Computed values

Task: estimate the PBEsol on HSE06 geometries result for the Nb-S pair (Nb_Hf–S_O) in monoclinic HfO2 (charge 0, spin 1/2, on the O site with 3 Hf at a mean 2.08 Å, about C1 symmetry, nucleus: O with 2 Hf at 2.07 to 2.08 Å and 1 Nb at 2.09 Å, 2.09 Å from the atom with the most spin) (remark: the sign means little, as η is near 1).
Answer: quadrupole coupling eQVzz/h of ¹⁷O 2.00 MHz

Task: estimate the HSE06 hybrid DFT result for the Mg-Zn pair (Mg_Al–Zn_Al) in alpha-Al2O3 (R-3c) (charge 0, spin 1, about C1 symmetry, nucleus: O with 3 Al at 1.86 to 1.95 Å and 1 Zn at 2.07 Å, 2.55 Å from the atom with the most spin) (remark: the sign means little, as η is near 1).
Answer: quadrupole coupling eQVzz/h of ¹⁷O -2.69 MHz and field-gradient asymmetry η 0.96

Task: estimate the r2SCAN on HSE06 geometries result for Sc on Zr's site next to Ti on Zr's site in monoclinic ZrO2 (P21/c) (charge 0, spin 1/2, about C1 symmetry, nucleus: O with 2 Zr at 2.18 to 2.26 Å and 1 Sc at 2.19 Å, with the most spin) (remark: a lower, rearranged state exists).
Answer: quadrupole coupling eQVzz/h of ¹⁷O -12.2 MHz and net spin on the atom (in its Voronoi cell) 0.706 electrons